Computed values

With ωB97M-V without VV10//ωB97X-D3(BJ), we obtain for gaseous Ga(O)H (name: hydridooxogallium) (remark: not checked against measurements) an α<sub>iso</sub> (static, electronic) of 4.77 Å^3.

With HSE06, we obtain for polar orthorhombic HfO<sub>2</sub> (space group 29) with a cation-site Zr fraction of 50% (0 GPa, Hf<sub>16</sub>Zr<sub>16</sub>O<sub>64</sub> quasirandom supercell, single configuration, single domain, 1-axis on the long axis, 3-axis on the polarization vector as defined from cubic fluorite) (remark: not checked against measurements) an elastic stiffness constant C<sub>44</sub> of 95 GPa, an elastic stiffness constant C<sub>55</sub> of 88 GPa and an elastic stiffness constant C<sub>66</sub> of 130 GPa.

Calculations on the reaction Si-O + H2 → Si-H + H-O of one molecule with one Si-O bond in amorphous SiOCN with 11% H (modelled as Si40O40N18C10H14) (at one 1.63 Å bond picked as typical, with the attacked Si bonded to 3 O and 1 C, and the leaving O to 2 Si at an angle of 160° to the bond) with PBE0-D3(BJ) on r2SCAN+rVV10 geometries (remark: not checked against measurements; the glass is a bond-switching model) yield an energy of the pre-reaction complex relative to the gas-phase molecule and the bare glass of 0.19 eV.

Calculations on the gas-phase reaction LaCp3 + HF → LaCp2F + CpH with transition-state theory on ωB97M-V//PBE0-D3(BJ) (remark: not checked against measurements; the saddle lies below the separated products; the reactants first form a complex; the barrier from the reactants' complex may be much higher) yield a base-10 logarithm of the per-molecule reaction rate in s⁻¹ at 200 °C and p(co-reactant) = 100 Pa of 5.1, a base-10 logarithm of the per-molecule reaction rate in s⁻¹ at 300 °C and p(co-reactant) = 100 Pa of 4.8 and a base-10 logarithm of the per-molecule reaction rate in s⁻¹ at 400 °C and p(co-reactant) = 100 Pa of 4.6.